{"formula": "gas-phase ligand exchange MgCp2 + Al(CH3)3 → Mg(CH3)Cp + Al(CH3)2Cp", "xc": "ωB97M-V on a saddle from the learned potential OrbMol-v2", "remark": "not checked against measurements; DFT didn't confirm this saddle", "transition-state electronic energy relative to the separated reactants (singlet path, step 1 of 2) [kJ/mol]": -18.9}